GW (G₀W₀@PBE) predicts that 2H-WSe2 (P6_3/mmc, #194) (+1% isotropic strain within the (0001) plane) (remark: doubtful) has a calculated band gap of 1.16 eV. Measurements on unstrained WSe2 (2H, P63/mmc) find a band gap of 1.2 eV (bulk, indirect).